Computed values

| formula | space group | method | N(EF) [per eV per atom] |
|---|---|---|---|
| YCoAl11 | C2/m | DFT (r2SCAN) | 0.42 |
| BaPdIn4 | Pmma | DFT (r2SCAN) | 0.32 |
| Eu2P3Zn2 | C2/m, monoclinic | DFT (r2SCAN) | 0.13 |
| YCI | C2/m | r2SCAN+rVV10 | 0.33 |
| SrCaLa2Ir | P4/mmm | DFT (r2SCAN) | 0.63 |
| Ir2La3Rh7 | R-3m, rhombohedral | DFT (r2SCAN) | 1.02 |
| Cu6MnZn5 | Immm, orthorhombic | DFT (r2SCAN) | 0.26 |
| PdAu6 | R-3m | DFT (r2SCAN) | 0.28 |
| AgGe2Te4 | P-42m, tetragonal | r2SCAN+rVV10 | 0.42 |
| Ca2SrZn6 | P6/mmm, hexagonal | DFT (r2SCAN) | 0.60 |
| half-Heusler InLiSn | - | DFT (r2SCAN) | 0.039 |
| O5PuRb2 | P4/mmm, tetragonal | DFT (r2SCAN) | 0.41 |
| AuLaSi | Immm, orthorhombic | DFT (r2SCAN) | 0.28 |
| Sc5HfCo6 | Cmmm | DFT (r2SCAN) | 0.36 |
| Ag6S2F3 | P-1 | DFT (r2SCAN) | 0.35 |
| Mn9Nb2Sc | C2/m, monoclinic | DFT (r2SCAN) | 0.63 |
| NPtV2 | P63/mmc, hexagonal | DFT (r2SCAN) | 0.64 |
| Ca2NPtRh | P4/mmm, tetragonal | DFT (r2SCAN) | 0.42 |
| As7Cu9La2Mn3 | P-6, hexagonal | DFT (r2SCAN) | 0.068 |
| NiSn2 | P-1, triclinic | DFT (r2SCAN) | 0.48 |
| Bi2Pd9Sc | P4/mmm, tetragonal | DFT (r2SCAN) | 0.36 |
| BiMg2 | I4/mmm, tetragonal | DFT (r2SCAN) | 0.21 |
| F8MoV2 | C2/m, monoclinic | r2SCAN+U | 0.70 |
| Ca4Zn3Al | R-3m | DFT (r2SCAN) | 0.65 |
| AuInLaZn | F-43m, cubic | DFT (r2SCAN) | 0.42 |
| PdPu | Pnma, orthorhombic | DFT (r2SCAN) | 1.19 |
| PtRh4SnZn2 | P4/mmm, tetragonal | DFT (r2SCAN) | 0.47 |
| I3La3Sb | I4132, cubic | r2SCAN+rVV10 | 0.58 |
| La4AuSeS2 | P2/m | r2SCAN+rVV10 | 0.79 |
| ordered Hf0.5Zr0.5Al | P4/mmm, tetragonal | DFT (r2SCAN) | 0.66 |
| La4PS2Sn | P2/m, monoclinic | r2SCAN+rVV10 | 0.35 |
| Na4Np3S8Ti | R-3m, rhombohedral | DFT (r2SCAN) | 0.054 |